Calculations on Ta5Nb4Rh2 [C2/m, monoclinic] with DFT (r2SCAN) yield a resistivity times mean free path along worst axis of 20.1 ×10⁻¹⁶ Ω m².

With DFT (r2SCAN), we obtain for Ag5F8 [C2/m, monoclinic] a resistivity times mean free path along worst axis of 511 ×10⁻¹⁶ Ω m² and a spin polarisation of current of -100 %.

Calculations on Ba2CuAl4Si3 [P-4m2, tetragonal] with DFT (r2SCAN) yield a resistivity times mean free path along worst axis of 122 ×10⁻¹⁶ Ω m².

With DFT (r2SCAN), we obtain for ZrCuAl [Imma, orthorhombic] a resistivity times mean free path along worst axis of 18.3 ×10⁻¹⁶ Ω m² and a spin polarisation of current of -6 %.